DFT results

* HfCuGa [P63/mmc], geometry optimized at the r²SCAN level: LAK (remark: the lattice has imaginary phonons at 295 K in one or more functionals) product ρλ of resistivity and mean free path (constant mean free path, along a) 11.3 ×10⁻¹⁶ Ω m², product ρλ of resistivity and mean free path (constant mean free path, along c) 9.07 ×10⁻¹⁶ Ω m², product ρλ of resistivity and mean free path (constant mean free path, from the conductivity's mean over directions) 10.5 ×10⁻¹⁶ Ω m²
* displacement of 2 H2O from [Pb(H2O)6]²⁺(aq) by C2H7NO(aq) to form [Pb(C2H7NO)(H2O)4]²⁺(aq), ligand, in any protonation state: ethanolamine: DLPNO-CCSD(T)/CBS//B3LYP-D4 plus ωB97M-V/SMD solvation with no outer waters (remark: the same calculation in ωB97M-V/SMD missed its lab check; the method's mean absolute error on like measurements is 9.5 log units) log10 of the binding constant at 25 °C 6.3
* amorphous indium gallium zinc oxide with an atomic ratio of In:Ga:Zn = 5:1:3, In atom (neighbours O at 2.05, 2.13, 2.20, 2.21 and 2.37 Å; H at 2.20 Å; nearest metal In at 3.09 Å; 2.2 Å from the defect) at interstitial H (charge 0; as H on metal; nearest metals Zn at 1.7 Å, In at 2.2 Å, Zn at 2.6 Å, Ga at 3.0 Å and Ga at 3.2 Å): HSE06 on r2SCAN geometries (remark: a learned potential made the glass; the structure isn't a minimum in HSE06; this method's Ga and In couplings were 30 to 70% too small in two measured radicals; the isotropic part lacks core polarization; this form is never the stable one in HSE06) isotropic ¹¹⁵In hyperfine coupling -143 MHz, principal ¹¹⁵In hyperfine value (smallest in size) -123 MHz, principal ¹¹⁵In hyperfine value (middle in size) -153 MHz, principal ¹¹⁵In hyperfine value (largest in size) -154 MHz
* gas-phase dissociation 2-C4F8⁻ → CF3CFCCF3⁻ + F, parent molecule: (E)-octafluoro-2-butene: ωB97M-V//ωB97X-D3(BJ) (remark: not checked against measurements; the ion is twisted about the double bond) dissociation energy at 0 K 2.64 eV
* precursor complex in the gas-phase formation of Si(CH3)3(OSi(OH)(OSiH3)2) and CH3OH from Si(CH3)3(OCH3) and Si(OH)2(OSiH3)2, singlet; second reactant: a molecular model of a geminal silanol; surface modeled: silica: ωB97X-D3(BJ) Si-O distance (bond that the reaction breaks) 1.68 Å, Si-O Mayer bond order (bond that the reaction breaks) 0.99, H-O distance (bond that the reaction breaks) 0.98 Å, H-O Mayer bond order (bond that the reaction breaks) 0.90, Si-O distance (bond that the reaction forms) 3.78 Å, Si-O Mayer bond order (bond that the reaction forms) 0.00
* β-Si3N4(0001) surface terminated with 6.0 F and 6.0 NH per nm², etch step (*N)SiF3 + *Si-F → *N-*Si + SiF4(g), where the two that stay were already bonded before the step (SiF4 leaving, with a neighbour's F; once the site has reacted with 2 HF), in-plane supercell area: 1.50 nm2: HSE06-D3(BJ)//r2SCAN+rVV10 (remark: r2SCAN+rVV10 missed its lab check on desorption) reaction energy (to the separated products) 3.13 eV
* Rh adatom at a close-packed step edge on Rh(100): transition-state theory on RPBE with PBEsol's prefactor (remark: the same calculation in r2SCAN+rVV10 missed its lab check on barriers) rate per path of hopping along the step's foot (25 °C) 11 s⁻¹, rate per path of hopping along the step's foot (100 °C) 2300 s⁻¹, rate per path of hopping along the step's foot (250 °C) 1.1e+06 s⁻¹, rate per path of hopping along the step's foot (400 °C) 3.3e+07 s⁻¹
* wurtzite Al0.75Sc0.25N co-doped with Si on 8.33% of cation sites and C on 8.33% of anion sites, zero external stress, random alloy modelled by one Al32Sc12Si4C4N44 SQS, no domain walls: r2SCAN+rVV10 (remark: not checked against measurements) elastic constant C11 335 GPa, elastic constant C12 153 GPa, elastic constant C13 128 GPa, elastic constant C33 244 GPa, elastic constant C44 110 GPa
* the aqueous cleavage of the Si-O bond of Si(CH(CH3)2)(OH)2-OSiH3 (a cluster model of a low-k film or a silane's monolayer) by HF, 3 further explicit waters, etchant at 1 mol/L, associative path: LC-ωPBE-D3(BJ)/SMD//B3LYP-D4 (remark: this method missed its lab check) Gibbs energy of the reactant complex relative to the separated reactants (25 °C) 21.0 kJ/mol, Gibbs energy of the first transition state relative to the separated reactants (Si-F forms and H transfer, 25 °C) 70.5 kJ/mol, Gibbs energy of the first intermediate relative to the separated reactants (adduct, 25 °C) 66.0 kJ/mol, Gibbs energy of the second intermediate relative to the separated reactants (adduct, 25 °C) 52.5 kJ/mol, Gibbs energy of the third transition state relative to the separated reactants (Si-O breaks, 25 °C) 56.9 kJ/mol, Gibbs energy of the product complex relative to the separated reactants (25 °C) 17.5 kJ/mol
* Cu (111), bare, reaction HfCp(NMe2)3 → C11H22HfN3* + H* (by C-H scission; HfCp(NMe2)3 = (cyclopentadienyl)tris(dimethylamido)hafnium) at a full inhibitor layer of 2,2,6,6-tetramethyl-3,5-heptanedione (enol) (bound by Hthd → C11H19O2* + ½ H2; 1.3 per nm²), less one molecule per cell,, supercell area 1.48 nm², p_gas = 10 Pa: transition-state theory on r2SCAN+rVV10 (remark: not checked against measurements; the inhibitors move aside, over an unknown barrier; with estimated vibrations) Arrhenius activation energy of the reaction from the adsorbed state (250 °C) 0.53 eV, log10 of the prefactor of the reaction from the adsorbed state in s⁻¹ (250 °C) 12.7, log10 of the rate constant of the reaction from the adsorbed state in s⁻¹ (250 °C) 7.6, log10 of the reaction probability per collision (250 °C) 0.0
* D03 Cu3Al: RPBE (remark: the lattice has imaginary phonons at 295 K in one or more functionals) lattice constant a 5.9156 Å [measured: a = 5.84 Å (DO_3)]
* Sr-doped monoclinic Hf0.5Zr0.5O2 (P21/c) with Sr on 3.12% of cation sites and charge-compensating vacancies on 1.56% of O sites, in-plane lattice fixed to the polar phase's (001) plane at +3% biaxial strain, most stable orientation of this phase, one Zr16Hf15SrO63 special quasirandom structure: r2SCAN+rVV10 effective coordination number of O 3.4, mean bond length of O 2.140 Å
* reaction Ru(CO)4(NH3)(g) → Ru(CO)4(g) + NH3(g): ωB97M-V//ωB97X-D3(BJ) (remark: not checked against measurements) bond dissociation energy at 0 K 0.89 eV
* Sc-for-Zr substitution at the (010)-plane 180° ferroelectric domain wall in o-phase (Pca2_1) ZrO2, no sign change of the tetragonal X2⁻ mode, polar layers in register, net charge -1, defect at fractional position (0, 0, 0) of the nonpolar parent, wall area 54 Å² per defect, wall migration by the shift-inside path (O stays in its cation tetrahedron): r2SCAN+rVV10 (remark: not checked against measurements; the wall slides freely from some places; uncorrected for its images' field, which can attract the wall) highest overall climb for the wall to pass the defect (easier direction) 0.283 eV, highest overall climb for the wall to pass the defect (harder direction) 0.283 eV
* SiH2(NHtBu)2 adsorbed on Si(111), with one CH3 on each top Si atom, non-dissociative adsorption, θ = 0.65 nm⁻²: r2SCAN+rVV10 (remark: not checked against measurements) adsorption energy (negative if bound) -0.50 eV
* gaseous TiClBr, name: bromochlorotitanium: B2GP-PLYP-D3(BJ)//ωB97X-D3(BJ) (remark: not checked against measurements; spin-contaminated) vertical electron affinity 1.19 eV
* rutile TiO2 with 1 Al for Ti and 1 F for O in 8 formula units, lowest arrangement found, stress-free, space group Cm: HSE06 on r2SCAN+rVV10 geometries (remark: not checked against measurements) computed band gap 3.65 eV
* the reaction chain-C6* → CCCC* + C2* on Al/Rh-terminated RhAl(110), chain-C6: a chain of bare carbon atoms: harmonic transition-state theory on r2SCAN+rVV10//rev-vdW-DF2 (remark: the same calculation in rev-vdW-DF2 missed its lab check on barriers) log10 of the forward rate constant in s⁻¹ (200 °C) -6.5, log10 of the forward rate constant in s⁻¹ (300 °C) -3.2, log10 of the forward rate constant in s⁻¹ (400 °C) -0.9, log10 of the backward rate constant in s⁻¹ (300 °C, per site at unit coverages) -1.5
* HfO2 [Pca21], interstitial N: HSE (remark: a lower state may be missing; this method missed its lab check on levels) zero phonon line (electron capture at charge 0) 3.39 eV, relaxation energy (electron capture at charge 0) 1.41 eV, emission peak if radiative (electron capture at charge 0) 1.98 eV, emission width at 300 K (electron capture at charge 0) 0.80 eV
* amorphous InGaZnO4 with a low mass density of 5.24 g cm⁻³, O atom (neighbours Ga at 1.93 Å (which has 4 O), In at 2.10 Å (5 O), Zn at 2.23 Å (4 O), In at 2.28 Å (5 O)), melt-quench model no. 4, without defects, 1 eV smearing, energy calibration from the experimental ZnO peak position: r2SCAN with a full core hole (remark: such values missed their lab check; a learned potential made the glass) onset of the O K-edge absorption (where the cross-section reaches 0.25 Mb) 531.84 eV, centroid of the O K-edge absorption (over 528 to 548 eV) 538.41 eV, peak energy of the O K-edge absorption (1st of 4 peaks) 533.3 eV, peak energy of the O K-edge absorption (2nd of 4 peaks) 537.4 eV, peak energy of the O K-edge absorption (3rd of 4 peaks) 539.8 eV, peak energy of the O K-edge absorption (4th of 4 peaks) 541.9 eV
* amorphous indium gallium zinc oxide with an atomic ratio of In:Ga:Zn = 1:2:1, O atom (neighbours Zn at 2.10 Å (which has 4 O), In at 2.13 Å (6 O), In at 2.17 Å (4 O), In at 2.18 Å (6 O); 3.39 Å from the defect) at an O vacancy (charge +1; the missing O was bonded to 1 In and 2 Zn; nearest metals Zn at 1.8 Å, In at 1.8 Å, Zn at 1.9 Å, Ga at 3.5 Å and Ga at 3.7 Å): HSE06 on r2SCAN geometries (remark: not checked against measurements; a learned potential made the glass; this form is never the stable one in HSE06) isotropic ¹⁷O hyperfine coupling -68.9 MHz, principal ¹⁷O hyperfine value (smallest in size) -57.9 MHz, principal ¹⁷O hyperfine value (middle in size) -58.2 MHz, principal ¹⁷O hyperfine value (largest in size) -90.7 MHz
* uncovered (111) face of CoSi2 with a terminal silicon–cobalt–silicon trilayer, O atom (bonded to C, and to Si of the surface; accepting an H bond from O) of intact adsorbed hexafluoroacetylacetone (enol), surface concentration Γ = 0.91 nm⁻²: r2SCAN on r2SCAN+rVV10 geometries Bader charge of O (ground state) -1.33 e, Bader charge of O (with the core hole, counting its charge) -0.81 e, adsorbate's gain of Bader electrons with the core hole (which overstates the charge transfer) 0.58
* gas-phase reaction Fe(dmae)2 → Fe(dmae) + dmae, dmae: 2-dimethylaminoethoxo: ωB97M(2)//PBE0-D3(BJ) (remark: not checked against measurements; the functionals disagree widely; a ground state's spin is unsure) bond dissociation enthalpy at 298 K 462.9 kJ/mol
* CF2CFCF + F channel of gas-phase CF2CFCF2 dissociation, parent molecule: pentafluoroallyl radical: CCSD(T)//ωB97X-D3(BJ) (remark: not checked against measurements) bond dissociation energy at 0 K 4.27 eV
* acid dissociation [Fe(H2O)6]²⁺ ⇌ [Fe(OH)(H2O)5]⁺ + H⁺ in water: ωB97M-V/C-PCM//B3LYP-D4 with no outer waters and a literature proton hydration energy (remark: the same calculation in ωB97M-V/SMD missed its lab check) pKa at 25 °C 5.1
* cation-deficient wurtzite Al0.67Sc0.33N with 4.17% of cation sites vacant to compensate Hf on 12.5% of cation sites, unstressed, disorder represented by a single Al24Sc16Hf6N48 quasirandom cell: HSE static permittivity perpendicular to c (at fixed strain) 9.91, static permittivity along c (at fixed strain) 19.07
* 4H-SiC, silicon vacancy adjacent to silicon-site phosphorus, 4H polytype, charge -3, on the Si site with 4 C at 1.88 to 1.89 Å and the Si site with 4 C at 1.89 to 1.90 Å, atom: C with 1 P at 1.69 Å and 2 Si at 1.81 Å, 1.7 Å from the defect: r2SCAN ΔSCF (remark: such values missed their lab check) core-level C 1s binding-energy shift (relative to the same site in the perfect crystal) -2.09 eV, core-level C 1s binding-energy shift (relative to the mean over C's sites in the perfect crystal) -2.11 eV, initial-state part of the C 1s shift (relative to the same site in the perfect crystal) -1.96 eV, final-state (screening) part of the C 1s shift (relative to the same site in the perfect crystal) -0.13 eV
* the aqueous equilibrium [MoO4]²⁻ + HF ⇌ [MoO3F(OH)]²⁻: DLPNO-CCSD(T)/CBS//B3LYP-D4 plus ωB97M-V/SMD solvation with no outer waters (remark: not checked against measurements, and ωB97M-V/SMD's mean absolute error on binding constants is 8.1 log units) log10 of the equilibrium constant at 25 °C 1.5
* decomposition of adsorbed Al(CH3)Cl2 to adsorbed AlCl2 and adsorbed CH3 on Al/Ir-terminated IrAl(110): optB88-vdW//rev-vdW-DF2 (remark: the same calculation in rev-vdW-DF2 missed its lab check; an earlier saddle may be higher; only an estimate, as no saddle converged) activation barrier from the adsorbed reactant 0.20 eV, energy of the transition state relative to the gas-phase reactant -1.74 eV
* tetragonal (P4mm) PbTiO3(001) sandwiched between short-circuited Pt(001) electrodes, 21 cation planes thick, ending in PbO, fcc Pt strained to fit the film, abrupt single-domain model: r2SCAN+rVV10 (remark: not checked against measurements) out-of-plane zero-field polarization of the structure in the film's middle 89.3 μC/cm², electric displacement field in the film's middle 88.8 μC/cm², out-of-plane strain in the film's middle (relative to the bulk at the same in-plane lattice) -0.3 %, mean out-of-plane polar cation-anion offset in the bulk 0.41 Å
* substitutional Si on the C site near the SiO2/4H-SiC(1-100) interface, 0.2 Å deep in the a-SiO2 layer measured from interface 1, bonded to 1 O and 3 Si: TASK (remark: one site in one model; the same calculation in HSE06 missed its lab check) effective correlation energy U (charge 0) 3.17 eV, effective correlation energy U (charge -1) 0.38 eV
* amorphous Al2O3 surface bearing 7.2 OH groups per nm², MoO2Cl2 adsorbed on a full inhibitor layer of ethanol (bound by EtOH + OH* → C2H5O* + H2O; 5.4 per nm²), supercell area 1.11 nm², p_gas = 10 Pa: transition-state theory on ωB97M-V//r2SCAN+rVV10 (remark: not checked against measurements; one patch of a glass that a learned potential made; the slab has a lower form; with estimated vibrations) log10 of the equilibrium fractional coverage by the intact molecule, ignoring reactions (400 °C) -6.7